[r²SCAN+rVV10] clean Co(0001) surface, surface Co atom (bonded to 9 Co, and to W of the adsorbate; 0.1 Å below the adsorbate-free surface's top heavy atom) beside the adsorbed product of the step WF6 → WF5* + F*, coverage 1.19 per nm² (remark: the product may have lower forms): shortest bond length Co-Co = 2.35 Å, longest bond length Co-Co = 2.55 Å, bond length Co-W (to the adsorbate) = 2.24 Å